* gaseous VCl3(NiPr2)⁻, triplet, anion of: trichloro(diisopropylamido)vanadium: r2SCAN-D4//ωB97X-D3(BJ) (remark: the singlet is spin-contaminated, so the true gap is probably about twice this) singlet–triplet electronic energy gap (ES − ET) 0.60 eV
* gaseous Cu(OH)(iPr-amd)⁺, triplet, cation of: (N,N'-diisopropylacetamidinato)(hydroxo)copper: B2GP-PLYP-D3(BJ)//ωB97X-D3(BJ) (remark: the singlet is spin-contaminated, so the true gap is probably about twice this) singlet–triplet electronic energy gap (ES − ET) 0.11 eV